First-principles data

1. clean (100)-oriented TiN surface, reaction 2 PC6H6O3* → PC6H6O2* + PC6H5O3* + HO* at a full inhibitor layer of phenylphosphonic acid (bound by PhPO3H2 → PC6H6O3* + ½ H2; 4.5 per nm²), in-plane cell area 1.78 nm²: r2SCAN+rVV10 (remark: other bonds change too) transition-state Bader charge of the reacting Ti atom 2.05 e, transition-state Bader charge of the reacting P atom 1.99 e, transition-state Bader charge of the reacting O atom -1.07 e